## Sr<sub>2</sub>SnTiO<sub>6</sub> (space group P4/mmm)
MACE-MPA-0 (machine-learned potential) results
enthalpy of formation: -2.8 eV atom⁻¹

## Hf<sub>3</sub>TiAl<sub>2</sub>C<sub>2</sub> (space group P-3m1), +1.5% isotropic strain within the (0001) plane
r2SCAN results
lattice constant a: 3.264 angstrom
unit-cell parameter c: 28.16 angstrom
density ρ: 8.455 g/cm³
average nearest-neighbor distance: 2.414 angstrom
distance from titanium to the closest atom in its first coordination shell: 2.178 angstrom
distance from titanium to the furthest atom in its first coordination sphere: 2.178 angstrom